Computed values

Within MS0, MgInAlO4 [R3m] (+2% uniaxial strain along [0001]) is found to have an energy relative to the unstrained cell of 2.980 meV/atom and a uniaxial stress, positive in tension of 4.250 GPa.
Within PBEsol+DMFT, Ti2Si [I4/mcm, tetragonal] is found to have a largest lasting moment of a d shell in the paramagnet of 0.094 μB, a largest instantaneous moment of a d shell of 1.646 μB and a mass enhancement of the quasiparticles of 1.173.
Within HSE06 hybrid DFT, Cd4ZnSeTe4 [I-4m2, tetragonal] (-1.5% isotropic strain within the (001) plane) is found to have a strain normal to the (001) plane of 1.881 %.
Within rVV10, TiP2O6F2 [P-3m1, trigonal] (+1.5% isotropic strain within the (0001) plane) is found to have a lowest optical phonon at the zone centre (negative if imaginary) of 29.92 cm⁻¹.
Within DFT-LDA, YZn2Al [Amm2, orthorhombic] is found to have a calculated band gap of 0.0 eV.
Measurements on CuAlSe2 (I-42d) find an electronic permittivity of 6.3 (298 K, from refractive index squared) and a refractive index of 2.6 (chalcopyrite). chalcopyrite CuAlSe2 was studied in DFT (PBEsol) (remark: doubtful), where its mean electronic relative permittivity equals 8.362 and its long-wavelength refractive index (mean over directions) equals 2.892.
Within r2SCAN+rVV10, ZrW2S5Se [Cm] (+2.25% biaxial strain in the (001) plane) is found to have a longest distance from W to its first shell of neighbours of 2.831 Å and a strain normal to the (001) plane of -1.122 %.
Within rVV10, Hf2TiSnS4Se4 [C2/m, monoclinic] (remark: doubtful: it relaxed to a cell whose proportions differ from the given one's by over 8%) is found to have a density of states within about 0.4 eV of the Fermi level of 0.206 states/eV per atom, a shear modulus (Hill average) of 21.05 GPa, a Young's modulus (Hill average) of 53.30 GPa, a highest zone-centre vibration of the computed cell of 313.3 cm⁻¹, an energy of mixing from HfTiS2Se2 and HfSnS2Se2 in the P-3m1 structure of 17.64 meV/atom and a Poisson's ratio (Hill average) of 0.266.